Simulation summary

We ran HSEsol on CdHgSe7TeZn6 in Cm and found that its calculated band gap is 1.32 eV.
When a Pb atom occupying a Ti lattice site in MAX-phase GaNTi2 (1/16 substitution) is calculated with HISS, the density of states within about 0.4 eV of the Fermi level is 0.300 states/eV per atom.
When the (010) face of As3GaIn3P in Cm (thickness t = 8.4 Å) is calculated with r²SCAN, the ionization energy is 5.26 eV.
When a Br atom occupying a S lattice site (site 2 of 2) in GdPS in Pnma (1/16 substitution) is calculated with GGA-PBEsol, the lattice constant a is 5.361 Å, the lattice constant b is 5.290 Å, the lattice constant c is 16.58 Å, the mean distance from the doped site to its 5 nearest neighbours is 2.903 Å and the change in volume per atom is 0.040 %.
We ran vdW-DF3-opt2 on C7NH3S in P1 and found that its energy of formation is 0.05 eV/atom.
We ran PET-OMat-S (machine-learned potential) on Cd substituting for In in Hf3Fe2In3 in P31m (1 in 9) and found that its substitution energy is 0.27 eV.
We ran HSEsol on a neutral Zn vacancy (14-fold site) in MgCu3Zn9 in P-1 (26-atom cell) and found that its density of states within about 0.4 eV of the Fermi level is 0.178 states/eV per atom.
When a S atom occupying a N lattice site (site 1 of 5) in C2N5Nb4Ta3 in P3m1 (S doping level: 20%) is calculated with GGA-PBEsol, the density of states within about 0.4 eV of the Fermi level is 0.358 states/eV per atom.
We ran PET-OMat-S (machine-learned potential) on CeRuSn in C2/m and found that its volume is 23.0 Å³/atom.
When a neutral native Mg interstitial in BiMgPd5 in P4/mmm (28-atom supercell, elemental reference states) is calculated with GGA-PBEsol, the defect formation energy is -1.65 eV.
When a neutral vacancy on the In sublattice in BiIn2O8Ru in Cmmm (supercell of 24 atoms) is calculated with PBEsol+DMFT, the largest lasting moment of a d shell in the paramagnet is 0.521 μB and the largest instantaneous moment of a d shell is 1.701 μB.
When Br3ClFr4 in Pm-3m is calculated with HSE, the lattice constant a is 7.431 Å.